{"compound": "GaInAg2Te2Se2", "space_group": "C2", "method": "the study of doping limits (r²SCAN+rVV10, against HSE06's band edges)", "E_CBM − E_pin for n-type doping [eV]": 0.26, "Fermi-level limit for hole doping, measured upward from the top of the valence band [eV]": 0.10}
{"compound": "WC-type CrC", "method": "DFT (r2SCAN)", "modulus of elasticity in shear [GPa]": 256, "tensile modulus [GPa]": 622}
{"compound": "MgBeSe2", "space_group": "I-42d", "method": "r²SCAN+rVV10", "formation energy per atom [eV per atom]": -1.16}
{"compound": "β-GaO2H", "method": "r²SCAN+rVV10", "magnetization M [μB/atom]": 0.00}
{"compound": "SnCuZr(1 1 2) slab", "space_group": "Pnma", "method": "DFT (r2SCAN)", "work function φ [eV]": 4.27}
{"compound": "PbBaSi2O6", "space_group": "P2_1", "method": "a fit to the RPA's screening (on r²SCAN's bands)", "screening wave vector [Å⁻¹]": 1.33}
{"compound": "NbTaTi(0 0 1) slab", "space_group": "Fmm2", "method": "DFT (r2SCAN)", "surface energy σ [J m⁻²]": 1.96}
{"compound": "GaCa", "space_group": "R-3m", "method": "DFT (r2SCAN)", "formation energy per atom [eV per atom]": -0.46}
{"compound": "half-Heusler MnPtSn", "space_group": "F-43m", "method": "DFT (r2SCAN)", "crystallographic density D_x [g/cc]": 10.25, "energy above the lowest-energy combination of other phases [meV atom⁻¹]": -17, "E_coh per atom [eV per atom]": 4.61}
{"compound": "Sc2SiS", "space_group": "I41/amd", "system": "neutral S vacancy", "method": "r²SCAN with the RPA's correction", "RPA-corrected E_f(V_S) [eV]": 4.67}
{"compound": "Hf8SbTe7Se32", "space_group": "C2/m", "method": "DFT (LDA)", "crystallographic density D_x [g/cc]": 6.93, "energy above the lowest-energy combination of other phases [meV atom⁻¹]": 63, "Fermi-level density of states [per eV per atom]": 0.17}
{"compound": "La3BiO7", "space_group": "Cmcm", "method": "hybrid DFT (HSE06)", "computed energy band gap [eV]": 2.93}